DFT results

At the HSE06 on r2SCAN geometries level, an In atom (bonded to 6 O at 2.10 to 2.52 Å) in a-InGaZnO4 cooled at a rate of 270 × 10¹² K/s (defect-free, melt-quenched sample 5) (remark: such values missed their lab check, which had only other elements; a learned potential made the glass) shows a ¹¹⁵In nuclear quadrupole coupling constant (C_Q) of 221 MHz.